Simulation summary

When an O atom (neighbours Ga at 2.00 Å (which has 5 O), Ga at 2.02 Å (4 O), In at 2.25 Å (4 O), In at 2.27 Å (3 O); 3.01 Å from the defect) at an O vacancy holding one H (charge 0; as H on metal; the missing O was bonded to 2 In and 2 Zn; nearest metals In at 1.8 Å, In at 2.2 Å, Zn at 2.3 Å, Zn at 2.5 Å and Ga at 4.0 Å) in low-density non-crystalline InGaZnO4 (mass density 5.24 g/cm³) is calculated with HSE06 on r²SCAN geometries (remark: a learned potential made the glass; this form is never the stable one in HSE06), the s-projected atomic spin population (PAW sphere) is 0.017 electrons and the p-projected spin density integrated over the atomic PAW sphere is 0.088 electrons. When an O atom (neighbours Ga at 1.85 Å (which has 4 O), Ga at 1.97 Å (5 O), Ga at 1.99 Å (5 O); 1.47 Å from the defect) at an O vacancy (charge +1; the missing O was bonded to 3 Ga; nearest metals Ga at 1.7 Å, Ga at 2.1 Å, Ga at 2.4 Å, Ga at 3.2 Å and Ga at 3.4 Å) in amorphous Ga2O3 (a-Ga2O3) is calculated with HSE06 on r²SCAN geometries (remark: a learned potential made the glass; this form is never the stable one in HSE06), the s-projected atomic spin population (PAW sphere) is 0.012 electrons and the p-projected spin density integrated over the atomic PAW sphere is 0.059 electrons. When an In atom (neighbours O at 2.03, 2.18, 2.18, 2.22 and 2.38 Å; nearest metal Zn at 2.97 Å; 2.14 Å from the defect) at an O vacancy (charge +1; the missing O was bonded to 1 In, 1 Ga and 1 Zn; nearest metals Ga at 2.1 Å, In at 2.1 Å, Zn at 2.5 Å, Zn at 3.2 Å and Ga at 3.4 Å) in amorphous oxide with a metal composition of In:Ga:Zn = 1:3:6 is calculated with LAK on r²SCAN geometries (remark: a learned potential made the glass; this form is never the stable one in HSE06), the s-projected atomic spin population (PAW sphere) is 0.016 electrons, the p-projected spin density integrated over the atomic PAW sphere is 0.010 electrons and the net spin of d character in the atom's projector augmented-wave sphere is 0.003 electrons. We ran HSE06 on r²SCAN geometries on an In atom (neighbours O at 2.06, 2.12, 2.15, 2.17, 2.17 and 2.27 Å; nearest metal In at 3.11 Å; 3.91 Å from the defect) at an O vacancy (charge +1; the missing O was bonded to 1 In and 3 Zn; nearest metals Zn at 1.8 Å, In at 2.0 Å, Zn at 2.5 Å, Zn at 2.8 Å and Zn at 3.7 Å) in amorphous In-Ga-Zn oxide (In:Ga:Zn = 5:1:6) (remark: a learned potential made the glass; it may ionize in a larger cell; this form is never the stable one in HSE06) and found that its s-projected atomic spin population (PAW sphere) is 0.001 electrons, its p-projected spin density integrated over the atomic PAW sphere is 0.001 electrons and its net spin of d character in the atom's projector augmented-wave sphere is 0.001 electrons. We ran HSE06 on r²SCAN geometries on an H atom (neighbours Zn at 1.74 Å (which has 4 O), Zn at 2.23 Å (4 O); nearest O at 2.25 and 2.30 Å) with the most spin in its sphere at interstitial H (charge 0; as H on metal; nearest metals Zn at 1.7 Å, Zn at 2.2 Å, Zn at 2.6 Å, In at 2.6 Å and Zn at 2.6 Å) in amorphous In-Zn oxide (In:Zn = 1:5) (remark: a learned potential made the glass; this form is never the stable one in HSE06) and found that its s-projected atomic spin population (PAW sphere) is 0.260 electrons. When an O atom (neighbours Ga at 1.84 Å (which has 4 O), Ga at 1.85 Å (4 O), Ga at 1.96 Å (5 O); H at 2.12 Å; 2.12 Å from the defect) at interstitial H (charge 0; as unbonded H; nearest metals Ga at 2.2 Å, Ga at 2.9 Å, Ga at 3.0 Å, Ga at 3.1 Å and Ga at 3.1 Å) in a-InGaO (In:Ga = 1:5) is calculated with r²SCAN (remark: a learned potential made the glass; this form is never the stable one in HSE06), the s-projected atomic spin population (PAW sphere) is 0.006 electrons and the p-projected spin density integrated over the atomic PAW sphere is 0.078 electrons. We ran LAK on r²SCAN geometries on a Ga atom (neighbours O at 1.87, 1.91, 1.92, 2.01 and 2.06 Å; nearest metal Ga at 3.11 Å; 3.82 Å from the defect) at interstitial H (charge 0; as H on metal; nearest metals Zn at 1.8 Å, Ga at 2.6 Å, Ga at 2.7 Å, Ga at 2.8 Å and Ga at 2.9 Å) in a-GaZnO (Ga:Zn = 1:1) (remark: a learned potential made the glass; this form is never the stable one in HSE06) and found that its s-projected atomic spin population (PAW sphere) is -0.001 electrons, its p-projected spin density integrated over the atomic PAW sphere is -0.001 electrons and its net spin of d character in the atom's projector augmented-wave sphere is 0.001 electrons. We ran HSE06 on r²SCAN geometries on an H atom (neighbours Zn at 1.94 Å (which has 4 O), In at 2.17 Å (5 O); nearest O at 2.21 and 2.25 Å) with the most spin in its sphere at interstitial H (charge 0; as H on metal; nearest metals Zn at 1.9 Å, In at 2.2 Å, Ga at 2.2 Å, Ga at 3.1 Å and Ga at 3.3 Å) in amorphous In-Ga-Zn oxide (In:Ga:Zn = 1:3:2) (remark: a learned potential made the glass; the structure isn't a minimum in HSE06; this form is never the stable one in HSE06) and found that its s-projected atomic spin population (PAW sphere) is 0.278 electrons. When an O atom (neighbours Zn at 1.98 Å (which has 4 O), Zn at 1.99 Å (4 O), In at 2.12 Å (5 O), In at 2.20 Å (4 O); 2.84 Å from the defect) at an O vacancy (charge +1; the missing O was bonded to 4 In; nearest metals In at 1.9 Å, In at 2.2 Å, In at 2.3 Å, In at 2.4 Å and Ga at 3.4 Å) in amorphous oxide with a metal composition of In:Ga:Zn = 3:1:2 is calculated with HSE06 on r²SCAN geometries (remark: a learned potential made the glass; it may ionize in a larger cell), the s-projected atomic spin population (PAW sphere) is 0.011 electrons and the p-projected spin density integrated over the atomic PAW sphere is 0.086 electrons. We ran r²SCAN on an In atom (neighbours O at 2.08, 2.12, 2.17, 2.21 and 2.42 Å; nearest metal In at 3.18 Å; 2.01 Å from the defect) at an O vacancy (charge +1; the missing O was bonded to 2 In and 1 Ga; nearest metals Ga at 1.9 Å, In at 2.0 Å, In at 2.7 Å, In at 3.3 Å and In at 3.5 Å) in amorphous In-Ga oxide (In:Ga = 2:1) (remark: a learned potential made the glass; it may ionize in a larger cell; this form is never the stable one in HSE06) and found that its s-projected atomic spin population (PAW sphere) is 0.033 electrons, its p-projected spin density integrated over the atomic PAW sphere is 0.032 electrons and its net spin of d character in the atom's projector augmented-wave sphere is 0.010 electrons. When an O atom (neighbours Ga at 1.86 Å (which has 3 O), Ga at 1.95 Å (4 O), In at 2.16 Å (5 O); 1.93 Å from the defect) at an O vacancy holding one H (charge 0; as H on metal; the missing O was bonded to 1 In, 1 Ga and 1 Zn; nearest metals In at 2.0 Å, Zn at 2.1 Å, Ga at 2.5 Å, Ga at 3.2 Å and Zn at 3.5 Å) in amorphous oxide with a metal composition of In:Ga:Zn = 1:2:1 is calculated with HSE06 on r²SCAN geometries (remark: a learned potential made the glass; this form is never the stable one in HSE06), the s-projected atomic spin population (PAW sphere) is 0.004 electrons and the p-projected spin density integrated over the atomic PAW sphere is 0.067 electrons. When a Zn atom (neighbours O at 1.88, 1.92, 1.99 and 2.20 Å; nearest metal Zn at 2.62 Å; 4.67 Å from the defect) at an O vacancy (charge +1; the missing O was bonded to 5 Zn; nearest metals Zn at 2.2 Å, Zn at 2.2 Å, Zn at 2.3 Å, Zn at 2.4 Å and Zn at 2.7 Å) in a-GaZnO (Ga:Zn = 1:5) is calculated with HSE06 on r²SCAN geometries (remark: a learned potential made the glass; it may ionize in a larger cell; this form is never the stable one in HSE06), the s-projected atomic spin population (PAW sphere) is 0.003 electrons, the p-projected spin density integrated over the atomic PAW sphere is 0.003 electrons and the net spin of d character in the atom's projector augmented-wave sphere is 0.002 electrons. We ran LAK on r²SCAN geometries on an In atom (neighbours O at 2.06, 2.09, 2.14, 2.21 and 2.35 Å; nearest metal Ga at 2.92 Å; 2.71 Å from the defect) at an O vacancy (charge +1; the missing O was bonded to 3 In and 1 Zn; nearest metals In at 2.1 Å, In at 2.3 Å, Zn at 2.6 Å, In at 2.7 Å and Zn at 2.9 Å) in amorphous oxide with a metal composition of In:Ga:Zn = 3:1:1 (remark: a learned potential made the glass; it may ionize in a larger cell; this form is never the stable one in HSE06) and found that its s-projected atomic spin population (PAW sphere) is 0.007 electrons, its p-projected spin density integrated over the atomic PAW sphere is 0.000 electrons and its net spin of d character in the atom's projector augmented-wave sphere is 0.001 electrons. We ran r²SCAN on an In atom (neighbours O at 2.13, 2.19, 2.22, 2.23, 2.23 and 2.29 Å; nearest metal Ga at 3.09 Å; 4.83 Å from the defect) at an O vacancy (charge +1; the missing O was bonded to 1 In and 2 Ga; nearest metals Ga at 1.7 Å, Ga at 1.7 Å, In at 2.6 Å, In at 3.6 Å and In at 3.9 Å) in amorphous In-Ga oxide (In:Ga = 1:1) (remark: a learned potential made the glass; this form is never the stable one in HSE06) and found that its s-projected atomic spin population (PAW sphere) is 0.002 electrons, its p-projected spin density integrated over the atomic PAW sphere is 0.001 electrons and its net spin of d character in the atom's projector augmented-wave sphere is 0.001 electrons. We ran r²SCAN on an O atom (neighbours Zn at 1.94 Å (which has 4 O), Zn at 1.96 Å (3 O), In at 2.20 Å (5 O), Zn at 2.21 Å (5 O); 2.81 Å from the defect) at an O vacancy (charge +1; the missing O was bonded to 1 In and 3 Zn; nearest metals Zn at 1.9 Å, Zn at 2.0 Å, Zn at 2.1 Å, In at 2.2 Å and Zn at 3.1 Å) in a-InZnO (In:Zn = 1:3) (remark: a learned potential made the glass; it may ionize in a larger cell; this form is never the stable one in HSE06) and found that its s-projected atomic spin population (PAW sphere) is 0.005 electrons and its p-projected spin density integrated over the atomic PAW sphere is 0.053 electrons. When an In atom (neighbours O at 2.05, 2.09, 2.14 and 2.21 Å; nearest metal In at 3.06 Å; 2.27 Å from the defect) at an O vacancy (charge +1; the missing O was bonded to 2 In and 2 Zn; nearest metals Zn at 2.0 Å, In at 2.1 Å, In at 2.3 Å, Zn at 2.5 Å and In at 3.2 Å) in amorphous In-Ga-Zn oxide (In:Ga:Zn = 1:1:2) is calculated with r²SCAN (remark: a learned potential made the glass; this form is never the stable one in HSE06), the s-projected atomic spin population (PAW sphere) is 0.023 electrons, the p-projected spin density integrated over the atomic PAW sphere is 0.010 electrons and the net spin of d character in the atom's projector augmented-wave sphere is 0.004 electrons. We ran r²SCAN on an O atom (neighbours Zn at 2.01 Å (which has 4 O), In at 2.09 Å (3 O), In at 2.19 Å (5 O), In at 2.40 Å (6 O); 4.26 Å from the defect) at an O vacancy (charge +1; the missing O was bonded to 1 In and 3 Zn; nearest metals Zn at 1.9 Å, Zn at 2.4 Å, In at 2.4 Å, Zn at 2.5 Å and In at 3.3 Å) in amorphous In-Zn oxide (In:Zn = 2:1) (remark: a learned potential made the glass; this form is never the stable one in HSE06) and found that its s-projected atomic spin population (PAW sphere) is 0.004 electrons and its p-projected spin density integrated over the atomic PAW sphere is 0.058 electrons. We ran r²SCAN on an O atom (neighbours Ga at 1.85 Å (which has 5 O), In at 2.12 Å (5 O), In at 2.12 Å (4 O); 3.27 Å from the defect) at an O vacancy (charge +1; the missing O was bonded to 3 In and 1 Zn; nearest metals In at 1.9 Å, In at 2.1 Å, In at 2.7 Å, Zn at 2.7 Å and In at 3.6 Å) in amorphous oxide with a metal composition of In:Ga:Zn = 5:1:3 (remark: a learned potential made the glass; it may ionize in a larger cell; this form is never the stable one in HSE06) and found that its s-projected atomic spin population (PAW sphere) is 0.004 electrons and its p-projected spin density integrated over the atomic PAW sphere is 0.052 electrons. When an O atom (neighbours Zn at 2.04 Å (which has 4 O), In at 2.13 Å (4 O), In at 2.22 Å (6 O), In at 2.31 Å (6 O); 2.98 Å from the defect) at an O vacancy (charge +1; the missing O was bonded to 4 In; nearest metals In at 1.9 Å, In at 2.1 Å, In at 2.5 Å, Zn at 2.9 Å and In at 2.9 Å) in a-InZnO (In:Zn = 1:2) is calculated with r²SCAN (remark: a learned potential made the glass; it may ionize in a larger cell; this form is never the stable one in HSE06), the s-projected atomic spin population (PAW sphere) is 0.007 electrons and the p-projected spin density integrated over the atomic PAW sphere is 0.066 electrons. When an In atom (neighbours O at 2.09, 2.15, 2.18, 2.25 and 2.57 Å; nearest metal In at 3.20 Å; 2.31 Å from the defect) at an O vacancy (charge +1; the missing O was bonded to 4 In; nearest metals In at 2.2 Å, In at 2.3 Å, In at 2.4 Å and In at 2.7 Å) in amorphous In-Ga-Zn oxide (In:Ga:Zn = 10:1:1) is calculated with LAK on r²SCAN geometries (remark: a learned potential made the glass; it may ionize in a larger cell; this form is never the stable one in HSE06), the s-projected atomic spin population (PAW sphere) is 0.017 electrons, the p-projected spin density integrated over the atomic PAW sphere is 0.007 electrons and the net spin of d character in the atom's projector augmented-wave sphere is 0.003 electrons. We ran r²SCAN on a Ga atom (neighbours O at 1.83, 1.86 and 1.88 Å; nearest metal Ga at 3.12 Å; 1.86 Å from the defect) with the most spin in its sphere at an O vacancy (charge +1; the missing O was bonded to 3 Ga; nearest metals Ga at 1.9 Å, Ga at 2.1 Å, Ga at 2.4 Å, Ga at 2.8 Å and Zn at 3.1 Å) in a-GaZnO (Ga:Zn = 2:1) (remark: a learned potential made the glass; this form is never the stable one in HSE06) and found that its s-projected atomic spin population (PAW sphere) is 0.092 electrons, its p-projected spin density integrated over the atomic PAW sphere is 0.091 electrons and its net spin of d character in the atom's projector augmented-wave sphere is 0.009 electrons. When a Zn atom (neighbours O at 1.88, 1.90 and 1.98 Å; H at 1.75 Å; nearest metal Ga at 2.98 Å; 1.75 Å from the defect) at an O vacancy holding one H (charge 0; as H on metal; the missing O was bonded to 2 In and 1 Zn; nearest metals In at 1.8 Å, Zn at 2.0 Å, In at 2.2 Å, In at 3.5 Å and Ga at 3.5 Å) in amorphous oxide with a metal composition of In:Ga:Zn = 4:2:3 is calculated with LAK on r²SCAN geometries (remark: a learned potential made the glass; it may ionize in a larger cell; this form is never the stable one in HSE06), the s-projected atomic spin population (PAW sphere) is 0.006 electrons, the p-projected spin density integrated over the atomic PAW sphere is 0.024 electrons and the net spin of d character in the atom's projector augmented-wave sphere is 0.019 electrons. When an O atom (neighbours Zn at 1.96 Å (which has 3 O), In at 2.16 Å (6 O), In at 2.16 Å (5 O), In at 2.31 Å (6 O); 3.15 Å from the defect) at an O vacancy (charge +1; the missing O was bonded to 1 In and 3 Zn; nearest metals Zn at 1.5 Å, Zn at 2.1 Å, In at 2.5 Å, Zn at 3.5 Å and Ga at 3.6 Å) in amorphous oxide with a metal composition of In:Ga:Zn = 2:1:2 is calculated with LAK on r²SCAN geometries (remark: a learned potential made the glass; it may ionize in a larger cell; this form is never the stable one in HSE06), the s-projected atomic spin population (PAW sphere) is 0.003 electrons and the p-projected spin density integrated over the atomic PAW sphere is 0.029 electrons. When a Zn atom (neighbours O at 2.04, 2.05, 2.07, 2.19 and 2.20 Å; nearest metal Ga at 2.84 Å; 4.2 Å from the defect) at an O vacancy (charge +1; the missing O was bonded to 2 Ga and 2 Zn; nearest metals Zn at 1.7 Å, Ga at 1.8 Å, Ga at 2.2 Å, Zn at 2.9 Å and Ga at 3.6 Å) in a-GaZnO (Ga:Zn = 1:2) is calculated with r²SCAN (remark: a learned potential made the glass; this form is never the stable one in HSE06), the s-projected atomic spin population (PAW sphere) is 0.003 electrons, the p-projected spin density integrated over the atomic PAW sphere is 0.000 electrons and the net spin of d character in the atom's projector augmented-wave sphere is 0.001 electrons. We ran LAK on r²SCAN geometries on an O atom (neighbours In at 2.10 Å (which has 4 O), In at 2.12 Å (4 O), In at 2.27 Å (6 O), In at 2.36 Å (6 O); 2.73 Å from the defect) at an O vacancy (charge +1; the missing O was bonded to 4 In; nearest metals In at 1.8 Å, In at 2.1 Å, In at 2.2 Å, In at 2.6 Å and In at 3.6 Å) in amorphous oxide with a metal composition of In:Ga:Zn = 4:1:1 (remark: a learned potential made the glass; this form is never the stable one in HSE06) and found that its s-projected atomic spin population (PAW sphere) is 0.007 electrons and its p-projected spin density integrated over the atomic PAW sphere is 0.066 electrons. We ran LAK on r²SCAN geometries on an In atom (neighbours O at 2.13, 2.14, 2.21 and 2.23 Å; nearest metal Zn at 3.04 Å; 2.05 Å from the defect) with the most spin in its sphere at an O vacancy (charge +1; the missing O was bonded to 2 In and 2 Zn; nearest metals Zn at 2.0 Å, In at 2.0 Å, In at 2.4 Å, Zn at 2.8 Å and In at 3.4 Å) in amorphous In-Ga-Zn oxide (In:Ga:Zn = 2:1:3) (remark: a learned potential made the glass; it may ionize in a larger cell; this form is never the stable one in HSE06) and found that its s-projected atomic spin population (PAW sphere) is 0.142 electrons, its p-projected spin density integrated over the atomic PAW sphere is 0.070 electrons and its net spin of d character in the atom's projector augmented-wave sphere is 0.001 electrons. We ran LAK on r²SCAN geometries on an In atom (neighbours O at 2.04, 2.04, 2.05 and 2.06 Å; H at 2.10 Å; nearest metal Zn at 3.10 Å; 2.1 Å from the defect) at interstitial H (charge 0; as H on metal; nearest metals Zn at 1.7 Å, In at 2.1 Å, In at 3.0 Å, In at 3.1 Å and In at 3.2 Å) in a-InZnO (In:Zn = 5:1) (remark: a learned potential made the glass; the structure isn't a minimum in HSE06; this form is never the stable one in HSE06) and found that its s-projected atomic spin population (PAW sphere) is -0.007 electrons, its p-projected spin density integrated over the atomic PAW sphere is -0.007 electrons and its net spin of d character in the atom's projector augmented-wave sphere is 0.007 electrons.